Calculations on Ga$_{2}$InP$_{3}$ [P3m1] (+0.8% biaxial strain in the (0001) plane) with DFT-PBEsol yield a strain energy E$_{s}$ of 1.197 meV/atom and a mean in-plane stress (negative in compression) of 1.296 GPa.
With DFT-PBEsol, we obtain for Sn$_{3}$Ca$_{2}$O$_{8}$ [C2/m] (+2% uniaxial strain along [010], other dimensions held) a strain energy E$_{s}$ of 3.756 meV/atom and a uniaxial stress (tension positive) of 4.285 GPa.
With DFT-r2SCAN, we obtain for MgCd2S3 [P3m1] (-3% biaxial strain in the (0001) plane, other dimensions held) a strain energy E$_{s}$ of 19.67 meV/atom and a mean in-plane stress (negative in compression) of -4.545 GPa.
With EAM (force field), we obtain for gamma′-Ni3Al [Pm-3m] (-1% uniaxial strain along [001]) a strain energy E$_{s}$ of 0.294 meV/atom and a uniaxial stress (tension positive) of -0.761 GPa.